SiO$_2$(101) (α-cristobalite, single SiOH: 4.9 nm⁻²), O atom (in H2IO3Si; bonded to H and O; accepting an H bond from O, donating an H bond to O) of the adsorbed product of the step O-SiH2I* + O3 → O-SiHI(OOOH)* (earlier: SiH2I2 binds at O-H and loses I as HI), at a coverage of 0.61/nm² / r²SCAN+rVV10 (remark: the product may have lower forms) / d(O–H) 0.99 Å / bond distance R(O–O) 1.41 Å / H···A hydrogen-bond length (accepted from O) 1.88 Å / d(H···O) of the donated H-bond 1.80 Å / vertical position with respect to the top non-H surface atom prior to adsorption 1.1 Å